Computed values

Formula & Space group & System & Theory & Remark & Result \\
\hline
methylated amorphous SiO2 (a model of SiOCH), with 2.8 Si-CH3 and 1.4 OH per nm², carrying the product of O-H* + Mo(NtBu)2(NMe2)2 → O-Mo(NtBu)2(NMe2)* + HNMe2 & - & reaction Mo(NtBu)2(NMe2)* + H2 → MoH(NtBu)2* + HNMe2, surface cell area 1.45 nm² & r2SCAN+rVV10 & one patch of a glass that a learned potential made; the reference surface relaxed to a lower form; the slab may have a lower form & net Bader charge of the reacting Mo atom at the TS 2.32 e; net Bader charge of the reacting N atom at the TS -1.19 e \\
a vacancy of Al paired with O in place of N at the 180° domain wall on (21-30) in wurtzite AlN & - & an IDB* with a kink every 2½ cells, whose step moves those kinks, charge -2, defect at (0.333, 0.667, 0) and (-0.333, 0.333, 0) of the non-polar parent's cell, one defect per 82 Å² of wall & r2SCAN on r2SCAN+rVV10 geometries & not checked against measurements & domain-wall propagation barrier in the absence of the defect, at equal wall area 1.027 eV \\
one additional H atom incorporated in an amorphous Ir$_{45}$Ta$_{55}$ matrix & - & most stable position in a single cell, tantalum neighbors at 1.90, 1.94, 1.97 and 2.29 Å & r2SCAN & a learned potential made the glass & Bader charge on H -0.60 e; approximate V̄_H per atom 2.0 Å3; maximum host-atom displacement d$_{max}$ (found for tantalum) 0.09 Å \\
the reaction Ru(PhEt)(chd)* + O* → Ru(cyclo[C(CHCH3)CHCHCHCHCH])(chd)* + OH* on Ru(10-11) & - & PhEt: ethylbenzene, chd: 1,3-cyclohexadiene & harmonic transition-state theory on rev-vdW-DF2 & this method missed its lab check on barriers & log10 of the forward rate constant in site⁻¹ s⁻¹ at 200 °C and unit coverages -2.8; log10 of the forward rate constant in site⁻¹ s⁻¹ at 300 °C and unit coverages 0.0; log10 of the forward rate constant in site⁻¹ s⁻¹ at 400 °C and unit coverages 2.0; log₁₀(k_−1/s⁻¹), reverse step, per site with θ = 1 for each reacting adsorbate, T = 300 °C -25.4 \\
MeNH2 adsorbed on Ir(111), with a quarter layer of O in fcc hollows (2×2) & - & molecularly adsorbed at 0.98 per nm² & r2SCAN+rVV10 & - & E$_{def}$,surf 0.11 eV; deformation energy of the adsorbate 0.03 eV; interaction energy of the deformed adsorbate and surface -2.06 eV; nonlocal vdW term of the adsorption energy -0.33 eV \\
amorphous Ga-Zn-O with Ga:Zn = 5:1 & - & Ga atom (bonded to 5 O; 3.12 Å from the defect) at an O vacancy holding one H (charge +1; as H on metal; the missing O was bonded to 3 Ga; nearest metals Ga at 1.8 Å, Ga at 2.0 Å, Ga at 2.0 Å, Zn at 3.2 Å and Ga at 3.4 Å) & r2SCAN & such values missed their lab check; a learned potential made the glass; includes a lasting rearrangement of the glass & ⁷¹Ga QCC (C_Q) 7.5 MHz; quadrupolar asymmetry 0.36 \\
pseudomorphic Au on bare TaC(100) & - & - & r2SCAN+rVV10 & - & epitaxial strain vs. relaxed fcc (100) of the film material (tension > 0) 8.6 %; misfit strain ε$_{m}$, bcc (100) reference at equal volume per atom (tensile positive) -3.2 % \\
an interstitial O2 molecule in amorphous In-Zn oxide (In:Zn = 1:3) & - & at a site beside a void where it rests at charge 0 as a triplet O2 molecule, with O bonded to Zn at 2.36 Å, and O bonded to Zn at 2.31 Å & HSE06 & a learned potential made the glass; not checked against measurements, and a related check on crystals missed; one site in one model & E$_{CBM}$ - E(2-/-) 0.56 eV \\
monoclinic HfO$_{2}$ & - & boron dopant on a hafnium site, charge +1, spin 1, about C1 symmetry, nucleus: O with 3 Hf at 2.07 to 2.12 Å, 2.85 Å from the atom with the most spin & PBEsol on HSE06 geometries & a lower, rearranged state exists & isotropic ¹⁷O HFCC -5.72 MHz; ¹⁷O anisotropic HFCC A$_{aniso}$ (A∥ = A$_{iso}$ + 2A_aniso) -7.24 MHz; ¹⁷O NQCC 0.04 MHz; ∫(ρ↑ − ρ↓) dV over the atom's Voronoi cell 0.104 electrons \\
Gd,Ce-codoped polar orthorhombic (Pca2_1) ZrO$_{2}$ with Gd on 6.25% and Ce on 3.12% of the cation sites and compensating vacancies on 1.56% of the O sites & - & stress-free, one Zr$_{29}$Gd$_{2}$CeO$_{63}$ SQS, monodomain, 1 = long axis, 3 = polarization direction with fluorite as the nonpolar reference & HSE06 & not checked against measurements & piezoelectric constant e$_{33}$ -1.21 C/m²; piezoelectric constant e$_{31}$ -1.53 C/m²; piezoelectric constant e$_{32}$ -1.63 C/m²; piezoelectric constant e$_{15}$ -0.20 C/m²; piezoelectric constant e$_{24}$ 0.66 C/m² \\
Cr_i (intralayer) in free-standing monolayer 2H-MoS$_{2}$ & - & - & dielectric-dependent range-separated hybrid r2SCAN & - & ground-state charge for electron chemical potential at midgap 0.00 e; most positive thermodynamically stable charge 1 e; lowest thermodynamically stable charge state -1 e \\
isolated slab with 3 metal-atom layers built from bulk ferroelectric Pca21 ZrO$_{2}$ in the (001) orientation & - & P ∥ c, OH⁻(ads) on the P+ face and H⁺(ads) on the P− face, 1 of each per 27 Å² cell & HSE06 on r2SCAN+rVV10 geometries & this method missed its lab check; sensitive to the arrangement of H; the k-mesh can miss a band edge & bulk-based ionization potential (IP) of the positive polar face 7.60 eV; bulk-based ionization potential (IP) of the negative polar face 7.88 eV \\
reaction Mo((CH3)3CN)2* → Mo(CH3C(CH2)(CH3)N)((CH3)3CN)* + H* on Mo/N-terminated β-Mo2N(001) & - & - & rev-vdW-DF2 & this method puts whole depositions too far uphill; the program warned about an electronic state & reaction energy with each species adsorbed separately 0.00 eV \\
gas-phase dissociation Ge(SiMe3)Cl3 → GeCl3 + SiMe3 & - & - & ωB97M-V//ωB97X-D3(BJ) & not checked against measurements & ΔE$_{diss}$(0 K) 3.45 eV \\
amorphous InGaZnO4 & - & Zn atom (neighbours O at 1.90, 1.99, 1.99 and 2.00 Å; nearest metal Ga at 3.15 Å; 2.29 Å from the defect) at interstitial H (charge +1; as a hydroxyl; nearest metals Zn at 2.3 Å, Zn at 2.3 Å, Zn at 2.6 Å, Zn at 2.6 Å and In at 2.8 Å) & r2SCAN & such values missed their lab check; a learned potential made the glass & ⁶⁷Zn NQCC (C_Q) 27.5 MHz; quadrupolar asymmetry 0.70 \\
W & Im$\bar{3}$m, no. 229 & step edge parallel to [1$\bar{1}$1] between (110) terraces, unreconstructed, monatomic step, from vicinal (5 4 $\bar{1}$), terrace width 11.6 Å & PBEsol & - & step relaxation energy per period (unrelaxed minus relaxed) 213 meV; number of extra broken bonds per step period relative to the terraces (3.28 Å cutoff) 2; translational period parallel to the ledge 2.73 Å; step height 2.23 Å \\
Rh & Fm-3m & Re on Rh's site & r2SCAN + defect scattering theory & - & specific residual resistivity (dilute limit) 1.74 μΩ cm per at.% \\
acidic Si–Ge hydrolysis (cluster: Si(GeH$_{3}$)(OH)$_{2}$-GeH$_{3}$, model for: SiGe, etchant: aq. H$_{3}$O⁺) & - & with 3 extra explicit water molecules and 1 M etchant, via an associative route other than the lowest route identified & PBE0-D3(BJ)/SMD//B3LYP-D4 & this method missed its lab check; a structure keeps a stray imaginary mode; probably too high, as the hydronium must stay beside the bond; ωB97M-V's barriers for Ge and SiGe are far above those from measured etch rates & largest free energy barrier at 25 °C measured from the reactants or any preceding minimum 129.0 kJ mol⁻¹ \\
polar orthorhombic (Pca21) HfO2 with Sc on 6.25% of the cation sites and compensating vacancies on 1.56% of the O sites & - & stress-free, one quasi-random Hf30Sc2O63 cell, uniform polarization reversal with oxygen crossing the cation planes, through Pbcm & r2SCAN+rVV10 & - & mean anion shift relative to the cation sublattice 0.699 Å; Z* of an anion averaged over its travel -2.03 e \\
gaseous TaHF & - & name: fluorohydridotantalum & CCSD(T)//ωB97X-D3(BJ) & not checked against measurements & anion vertical detachment energy 1.27 eV \\
silicon (100) surface in the 2×1 reconstruction with one chlorine atom bonded to each dimer atom & - & N atom (bonded to H and 2 C) of intact adsorbed imidazole, coverage = 0.85/nm2 & r2SCAN ΔSCF on r2SCAN+rVV10 geometries & not checked against measurements; a bond of the surface opens; less sure, as electrons probably drifted into a level that the hole pulls down & core-level N 1s binding-energy shift (relative to N bonded to H and 2 C in gaseous imidazole) 0.71 eV; final-state (screening) part of the N 1s shift (relative to N bonded to H and 2 C in gaseous imidazole) -1.86 eV \\
gas-phase reaction GaCl2(NEt2) → GaCl2 + NEt2 & - & - & a collision-limit estimate on PBE0-D3(BJ) & not checked against measurements & log10 of the upper-bound first-order rate constant (s⁻¹) in the high-pressure limit at 200 °C -12.3; log10 of the upper-bound first-order rate constant (s⁻¹) in the high-pressure limit at 300 °C -6.7; log10 of the upper-bound first-order rate constant (s⁻¹) in the high-pressure limit at 400 °C -2.8 \\
amorphous TiO$_{2}$ with 4.1×10¹⁴ OH/cm² & - & dicarbonyl(cyclopentadienyl)(ethyl)ruthenium adsorbed, surface cell area 1.46 nm² & transition-state theory on rev-vdW-DF2//r2SCAN+rVV10 & not checked against measurements; one patch of a glass that a learned potential made & Arrhenius activation energy for molecular desorption (250 °C) 0.71 eV; log10 of the rate coefficient for molecular desorption in s⁻¹ at 150 °C 9.5; log10 of the rate coefficient for molecular desorption in s⁻¹ at 250 °C 11.2; log10 of the rate coefficient for molecular desorption in s⁻¹ at 350 °C 12.3; log10 of the rate coefficient for molecular desorption in s⁻¹ at 450 °C 13.0 \\
F-covered amorphous Al$_{2}$O$_{3}$ (7.2 F atoms/nm²) & - & reaction AlCl2* + F* + SiCl4(g) → AlCl3* + SiFCl3(g) at a top Al atom (originally bonded to 2 O and 2 F), 1.11 nm² supercell & rev-vdW-DF2//r2SCAN+rVV10 & not checked against measurements; a state may be metastable; one patch of a glass that a learned potential made; the surface is metastable, as it has a lower form & reaction energy ΔE for taking up the ligand 0.67 eV \\